a collision-limit estimate on ωB97M(2)//PBE0-D3(BJ) gives the gas-phase reaction Fe(CO)4(PH3) → Fe(CO)4 + PH3 (remark: not checked against measurements; far from the other functionals; a ground state's spin is unsure) an upper-bound log10 k(p→∞) at 200 °C, with k in s⁻¹ of -7.6, an upper-bound log10 k(p→∞) at 300 °C, with k in s⁻¹ of -2.9 and an upper-bound log10 k(p→∞) at 400 °C, with k in s⁻¹ of 0.3.
a collision-limit estimate on ωB97M-V//PBE0-D3(BJ) gives the gas-phase reaction SiMe3(acac) → SiMe3 + acac (acac: acetylacetonato) (remark: not checked against measurements) an upper-bound log10 k(p→∞) at 200 °C, with k in s⁻¹ of -25.8, an upper-bound log10 k(p→∞) at 300 °C, with k in s⁻¹ of -17.8 and an upper-bound log10 k(p→∞) at 400 °C, with k in s⁻¹ of -12.2.
a collision-limit estimate on r2SCAN-D4//PBE0-D3(BJ) gives the gas-phase reaction TiCl3(OH) → TiCl3 + OH (remark: not checked against measurements) an upper-bound log10 k(p→∞) at 200 °C, with k in s⁻¹ of -31.9, an upper-bound log10 k(p→∞) at 300 °C, with k in s⁻¹ of -23.4 and an upper-bound log10 k(p→∞) at 400 °C, with k in s⁻¹ of -17.5.
a collision-limit estimate on ωB97M(2)//PBE0-D3(BJ) predicts that the gas-phase reaction BiH2(NEtMe) → BiH2 + NEtMe (remark: not checked against measurements) has an upper-bound log10 k(p→∞) at 200 °C, with k in s⁻¹ of 0.0, an upper-bound log10 k(p→∞) at 300 °C, with k in s⁻¹ of 3.2 and an upper-bound log10 k(p→∞) at 400 °C, with k in s⁻¹ of 5.5.
a collision-limit estimate on r2SCAN-D4//PBE0-D3(BJ) predicts that the gas-phase reaction MoCl(NMe2)4 → Mo(NMe2)4 + Cl (remark: not checked against measurements; the functionals disagree widely) has an upper-bound log10 k(p→∞) at 200 °C, with k in s⁻¹ of -20.1, an upper-bound log10 k(p→∞) at 300 °C, with k in s⁻¹ of -13.9 and an upper-bound log10 k(p→∞) at 400 °C, with k in s⁻¹ of -9.6.
a collision-limit estimate on r2SCAN-D4//PBE0-D3(BJ) predicts that the gas-phase reaction BCl3(SMe2) → BCl3 + Me2S (remark: not checked against measurements) has an upper-bound log10 k(p→∞) at 200 °C, with k in s⁻¹ of 10.9, an upper-bound log10 k(p→∞) at 300 °C, with k in s⁻¹ of 12.1 and an upper-bound log10 k(p→∞) at 400 °C, with k in s⁻¹ of 13.0.
a collision-limit estimate on r2SCAN-D4//PBE0-D3(BJ) predicts that the gas-phase reaction SnCl2(AsH3) → SnCl2 + AsH3 (remark: not checked against measurements) has an upper-bound log10 k(p→∞) at 200 °C, with k in s⁻¹ of 12.6.
a collision-limit estimate on PBE0-D3(BJ) predicts that the gas-phase reaction [Ge(NEtMe)2]2 → 2 Ge(NEtMe)2 (remark: not checked against measurements; at the collision or kT/h limit) has an upper-bound log10 k(p→∞) at 300 °C, with k in s⁻¹ of 13.1.
a collision-limit estimate on ωB97M-V//PBE0-D3(BJ) predicts that the gas-phase reaction TiMe4 → TiMe3 + Me (remark: not checked against measurements) has an upper-bound log10 k(p→∞) at 200 °C, with k in s⁻¹ of -9.6, an upper-bound log10 k(p→∞) at 300 °C, with k in s⁻¹ of -4.7 and an upper-bound log10 k(p→∞) at 400 °C, with k in s⁻¹ of -1.2.
a collision-limit estimate on ωB97M-V//PBE0-D3(BJ) gives the gas-phase reaction SiF(OMe)3 → SiF(OMe)2 + OMe (remark: not checked against measurements) an upper-bound log10 k(p→∞) at 200 °C, with k in s⁻¹ of -37.5, an upper-bound log10 k(p→∞) at 300 °C, with k in s⁻¹ of -27.5 and an upper-bound log10 k(p→∞) at 400 °C, with k in s⁻¹ of -20.5.
a collision-limit estimate on ωB97M-V//PBE0-D3(BJ) predicts that the gas-phase reaction InF3(NMe3) → InF3 + NMe3 (remark: not checked against measurements) has an upper-bound log10 k(p→∞) at 200 °C, with k in s⁻¹ of 0.1, an upper-bound log10 k(p→∞) at 300 °C, with k in s⁻¹ of 3.3 and an upper-bound log10 k(p→∞) at 400 °C, with k in s⁻¹ of 5.5.
a collision-limit estimate on PBE0-D3(BJ) gives the gas-phase reaction ReCl6 → ReCl5 + Cl (remark: not checked against measurements; spin-orbit coupling is treated only roughly) an upper-bound log10 k(p→∞) at 200 °C, with k in s⁻¹ of 3.0, an upper-bound log10 k(p→∞) at 300 °C, with k in s⁻¹ of 5.5 and an upper-bound log10 k(p→∞) at 400 °C, with k in s⁻¹ of 7.2.